N4 Si3, (0001) thin film, about 7 Å thick, with As for the outermost N / revPBE+D3(BJ) / electron affinity 3.90 eV
As2 Pb1 Se2 Te2 (R-3m), 2D form, 2 layers / rVV10 / electron affinity 4.69 eV
hexagonal LaCl3(10-10), 13.2 Å film / DFT (PBEsol) / electron affinity 3.95 eV
Bi1 Ge1 Sb1 Te4 (R3m), 2D form, 2 layers / rev-vdW-DF2 (remark: doubtful) / electron affinity 4.38 eV
chalcopyrite AgGaSe2 (I-42d), (110) surface, 6.3 Å film / HSE06@PBE / electron affinity 3.94 eV
Ge1 Hf1 O4(100) (Cmmm), 13.1 Å film / optB88-vdW / electron affinity 6.90 eV
rock-salt BaS(110) (Fm-3m), 6.7 Å film / DFT (PBEsol) / electron affinity 2.37 eV; vs expt.: BaS (cubic, Fm-3m): electron affinity = 0.84 eV (800 K)
As1 In3 P1 Sb1(100) (Imm2), 10.9 Å film / r2SCAN meta-GGA / electron affinity 4.08 eV
Bi4 S9 Sb2, 2D form / DFT (PBEsol) / electron affinity 5.31 eV
GeSi5 (Imm2), (010) surface, 5.8 Å film, hydrogen-capped / PBE0@PBE / electron affinity 2.64 eV
antifluorite K2O (Fm-3m), (110) surface, 11.2 Å film / DFT (PBEsol) / electron affinity 1.34 eV
B2 N1 P1(11-20) (R3m), 8.7 Å film / DFT (PBEsol) / electron affinity 4.70 eV
ordered Sc2S1.5Se1.5, 2D form / HSE06 hybrid DFT / electron affinity 4.65 eV
rutile-type SiO2(001), 6.7 Å film / PBE+D4 / electron affinity 4.69 eV; vs expt.: SiO2 (amorphous): electron affinity = 0.9 eV (300 K, approximate)
Bi1 Sb3 Se2 Te4 (Cm), 2D form, 2 layers / PBE+D3(BJ) / electron affinity 4.39 eV
ordered InSe0.5S0.5 (R3m), 2D form, 1 layer / r²SCAN+rVV10 (remark: doubtful) / electron affinity 4.24 eV
B1 H4 Na1(001) (P4_2/nmc), 5.8 Å film / r2SCAN meta-GGA / electron affinity 0.52 eV
ordered Ga0.8Al0.2Sb(11-20) (R3m), 6.5 Å film / PBE0 (remark: doubtful: the step to a band edge, which was taken from another method's bands, may not hold here) / electron affinity 4.23 eV
InGaN2 (Pmn21), (100) surface, 10.0 Å film / HSE06@PBE / electron affinity 4.40 eV
WSTe (P-3m1), sheet, 5 layers / DFT (PBE) (remark: doubtful) / electron affinity 4.68 eV
Ga2 S2 Se1(010) (Cc), 9.8 Å film / DFT (PBEsol) / electron affinity 4.51 eV
Sb4SeTe5 (C2/m), (010) surface, 8.5 Å film / DFT (PBEsol) / electron affinity 4.17 eV
Pb1 S1 Se1 Sn1, 2D form / PW91 (remark: doubtful) / electron affinity 2.79 eV
TiO2(B) (C2/m), (110) surface, 10.6 Å film / r2SCAN meta-GGA / electron affinity 4.42 eV; vs expt.: TiO2 (phase not stated): electron affinity = 4.8 eV (single crystal, (110) face, derived from measured work function minus bulk Fermi level depth, UPS and conductivity)
Cd2 Mg1 Se1 Te2(010) (Cm), 9.0 Å film / DFT (PBEsol) / electron affinity 3.88 eV
ordered Mg0.4Zn0.6Te(010) (R3m), 6.6 Å film / HSE06+D3(BJ)-ATM / electron affinity 3.26 eV
Ce1 Fe1 Si1(100) (P4/nmm), 4.0 Å film / DFT (PBEsol) / electron affinity 3.10 eV
ordered Sc0.5Al0.5N, (11-20) thin film, about 9 Å thick ({110} on the underlying cubic axes), with B for the outermost Al / DFT (PBEsol) / electron affinity 2.92 eV
Bi1 Sb1 Sn1 Te4 (C2/m), 2D form, 1 layer / DFT (PBE) / electron affinity 4.28 eV
LiNbS3 (R3c), (11-20) surface, 9.5 Å film / HSE06@PBE / electron affinity 4.65 eV
WZ AlAs(10-10), 14.0 Å film / rSCAN / electron affinity 3.82 eV; vs expt.: AlAs (F-43m): electron affinity = 3.5 eV (approximate value)
ordered Sb2S1.5Se1.5 (Pmn2_1), 2D form, 2 layers / r²SCAN+D3(BJ) / electron affinity 4.23 eV